According to GGA-PBEsol, the platinum palladium silicide PtPdSi₂ [P2₁/m, monoclinic] (-3% biaxial strain in the (100) plane) has a calculated band gap of 0.00 eV.
According to HSE, intermetallic V₁₂Cu₃Ni [I4/mmm, tetragonal] has a calculated band gap of 0.00 eV.
According to r²SCAN+D3(BJ), ordered Al₀.₅Ga₀.₅S [Cm, monoclinic] (on the lattice of AlGaSe2) has a calculated band gap of 1.90 eV.
According to GGA-PBEsol, ordered Hf₀.₈Zr₀.₂Mn [P4/mmm, tetragonal] (spins alternating (100) planes) has a calculated band gap of 0.00 eV.
According to HSE, C₃H₉Br₂ISe [C2/c, monoclinic] has a calculated band gap of 3.53 eV.
At the HSE level, Cu3AgAl3 [P1] (P1 order with 42% unlike pairs) shows a calculated band gap of 0.00 eV.
According to HSE, Y2Al3Si2 [C2/m] (-3.6% biaxial strain in the (100) plane) has a calculated band gap of 0.00 eV.
According to HSE, AgBGeO4 [I-4] has a calculated band gap of 3.69 eV.
At the PBEsol+SOC level, CCoN₂ [P6₃/mmc, hexagonal] shows a calculated band gap of 0.00 eV.
According to mBEEF, BiSbTe3 [C2/m] has a calculated band gap of 0.29 eV.
At the HSE level, the lithium calcium magnesium iodide Li₂CaMgI₆ [R3, rhombohedral] shows a calculated band gap of 4.48 eV.
According to r²SCAN, AsGe₂P₂SbZn₂ [P1, triclinic] (on the lattice of Zn2Sn2AsP2Sb) has a calculated band gap of 0.24 eV.
At the HSE level, Ag2PbSnO4 [P-6m2] shows a calculated band gap of 0.76 eV.
According to GAM, C₄HfSi₄Sn [Cm, monoclinic] (-3% biaxial strain in the (001) plane) has a calculated band gap of 0.00 eV.
At the HSE level, the lanthanum palladium arsenide LaPdAs [P6̄m2, hexagonal] shows a calculated band gap of 0.00 eV.
At the GGA-PBEsol level, intermetallic PdRu₈ [I4/mmm, tetragonal] shows a calculated band gap of 0.00 eV.
According to TPSSh, the gadolinium gallium oxide GdGaO₃ [Pm3̄m, cubic] has a calculated band gap of 3.48 eV.
At the rev-vdW-DF2 level, intermetallic VFeNi₂ [P4/mmm, tetragonal] (-0.5% biaxial strain in the (001) plane) (remark: doubtful) shows a calculated band gap of 0.00 eV.
According to HSE06+D3, Br₂HfS₂ [C2/m, monoclinic] has a calculated band gap of 2.61 eV.
At the revTPSS level, Mg₄SSe₂Te [C222, orthorhombic] shows a calculated band gap of 2.54 eV.
According to MS2, intermetallic Ag₂Al [Pmmn, orthorhombic] (-0.5% biaxial strain in the (001) plane) has a calculated band gap of 0.00 eV.
According to LDA, intermetallic PdZn₈ [I4/mmm, tetragonal] (on the lattice of PdAu8) has a calculated band gap of 0.00 eV.
According to HSE, the cobalt nickel silicide CoNi₅Si₃ [I4̄m2, tetragonal] (on the lattice of CoPt5Si3) has a calculated band gap of 0.00 eV.
At the HSE level, LiAlO2 [P63/mmc] shows a calculated band gap of 5.65 eV.
At the LDA level, L12 FePd₃ [Pm3̄m, cubic] (-0.8% uniaxial strain along [110]) shows a calculated band gap of 0.00 eV. Experimentally, unstrained FePd3 (Pm-3m) has a band gap of 0 eV (a metal, no gap).
At the HSE12s level, intermetallic Cu₂Ni₃Sn₂ [C2/m, monoclinic] (at 9 GPa) shows a calculated band gap of 0.00 eV.
At the LDA level, Co₈MoNbRu₄W₂ [I4mm, tetragonal] (at 5 GPa) shows a calculated band gap of 0.00 eV.
At the SCAN level, the titanium cobalt phosphide TiCoP [F4̄3m, cubic] shows a calculated band gap of 1.70 eV.
According to GW (G0W0 from r²SCAN), CdB2O4 [I4/m] has a calculated band gap of 4.97 eV.
According to r²SCAN+D3(BJ), C₁₂H₁₂O₄ [C2/m, monoclinic] has a calculated band gap of 4.76 eV.
At the TPSS level, BaS [P63/mmc] (+4.5% shear strain between [0001] and [11-20]) shows a calculated band gap of 2.11 eV. When unstrained BaS (NaCl type, Fm-3m) is measured, the band gap is 3.81 eV (single crystal, 2 K, indirect, X conduction band to Γ valence band).
At the SOGGA level, the hafnium ruthenium silicide HfRu₅Si₄ [P4/mmm, tetragonal] shows a calculated band gap of 0.00 eV.